r²SCAN gives orthorhombic CoGaY (Pnma, no. 62) (NSP calculation) a formation energy of -0.4 eV/atom. r²SCAN predicts that CoAsS (Pmn21) has a formation energy of -0.5 eV/atom. r²SCAN gives tetragonal CrRh2Sn (I4/mmm, no. 139) a formation energy of -0.4 eV/atom. r²SCAN gives cubic Ni4RbSb12 (Im-3, no. 204) a formation energy of -0.2 eV/atom.